Simulation summary

OH⁻-induced rupture of the Si–F bond of Si(OH)3-F in aqueous media, 1 M etchant, 4 more waters treated explicitly, associative channel by r2SCAN-D4/SMD//B3LYP-D4 (remark: this method missed its lab check) → free energy of the pre-reaction complex with respect to the isolated reactants at 25 °C -28.0 kJ mol⁻¹, Gibbs free energy of the first transition state (Si-O bond formation and 2 H transfers) relative to the separated reactants at 25 °C 16.9 kJ mol⁻¹, Gibbs free energy of the intermediate (adduct) relative to the separated reactants at 25 °C -18.8 kJ mol⁻¹, ΔG_TS2 relative to the free reactants (Si-F breaking, T = 25 °C) -4.5 kJ mol⁻¹, G(product complex) − G(separated reactants) at 25 °C -42.7 kJ mol⁻¹
the aqueous cleavage of the Si-H bond of Si(OSiH3)2(SiH3)-H (a cluster model of silicon's native oxide) by acid hydrolysis with H3O⁺, 3 further explicit waters, etchant at 1 mol/L, direct path with no adduct by LC-ωPBE-D3(BJ)/SMD//B3LYP-D4 (remark: this method missed its lab check; probably too high, as the hydronium must stay beside the bond) → free energy of the pre-reaction complex with respect to the isolated reactants at 25 °C 42.6 kJ mol⁻¹, Gibbs energy of the activated complex minus that of the isolated reactants at 25 °C (Si–O formation and Si–H rupture with 3-fold hydrogen transfer) 121.9 kJ mol⁻¹, G(product complex) − G(separated reactants) at 25 °C -41.9 kJ mol⁻¹